Calculated properties

transition-state theory on CCSD(T)//PBE0-D3(BJ) run on the gas-phase reaction SnH3(OH) → SnH2 + H2O (remark: not checked against measurements) finished: log10 k_uni (s⁻¹) in the high-pressure limit at 200 °C = -9.3, log10 k_uni (s⁻¹) in the high-pressure limit at 300 °C = -5.3, log10 k_uni (s⁻¹) in the high-pressure limit at 400 °C = -2.6
HSE06 on r2SCAN geometries run on low-density a-InGaZnO₄ model with ρ = 4.75 g·cm⁻³, O atom (bonded to 1 Ga and 2 Zn at 1.81 to 1.92 Å), pristine, quenched model 8 (remark: such values missed their lab check; a learned potential made the glass) finished: C_Q (e²qQ/h) of ¹⁷O = 3.89 MHz